Computed values

formula  symmetry  system  functional  remark  result
cassiterite (tin dioxide)  -  fluorine dopant on an oxygen site neighboring an indium dopant on a tin site, net charge +1, electron spin 1/2, roughly Cs local symmetry  HSE06  -  total fluorine spin population 0.00 electrons; total indium spin population -0.01 electrons; total oxygen spin population 1.02 electrons; total tin spin population -0.02 electrons
monoclinic ZrO2  P21/c  F on O's site next to Ga on Zr's site, charge +1, spin 1/2, on the O site with 3 Zr at a mean 2.09 Å, about C1 symmetry  DD-PBE0 on HSE06 geometries  a lower, rearranged state exists  total fluorine spin population 0.00 electrons; total gallium spin population -0.01 electrons; total oxygen spin population 1.03 electrons; total zirconium spin population -0.03 electrons